DFT results

We ran r2SCAN+rVV10 on wurtzite GaN doped with Sc (25% of all cation sites), with the dopants restricted to alternating c-planes (no applied stress or strain, modeled with a Ga36Sc12N48 cell) (remark: not checked against measurements) and found that its static permittivity perpendicular to c (at fixed strain) is 10.58 and its static permittivity along c (at fixed strain) is 11.84. We ran PBEsol on zinc- and tungsten-codoped wurtzite GaN, with 12.5% and 4.17% of cation sites occupied, respectively (fully relaxed, single Ga40Zn6W2N48 SQS) (remark: not checked against measurements) and found that its static permittivity perpendicular to c (at fixed strain) is 11.55 and its static permittivity along c (at fixed strain) is 13.54. When strontium- and tin-codoped wurtzite GaN, with 4.17% and 4.17% of cation sites occupied, respectively (fully relaxed, single Ga44Sr2Sn2N48 SQS) is calculated with PBEsol (remark: not checked against measurements), the static permittivity perpendicular to c (at fixed strain) is 10.69 and the static permittivity along c (at fixed strain) is 11.99. When Hf-doped wurtzite Zn0.67Mg0.33O with Hf on 2.08% of cation sites and charge-compensating vacancies on 2.08% of cation sites (fully relaxed, single Zn30Mg16HfO48 SQS) is calculated with LDA (remark: not checked against measurements), the static permittivity perpendicular to c (at fixed strain) is 7.64 and the static permittivity along c (at fixed strain) is 9.98.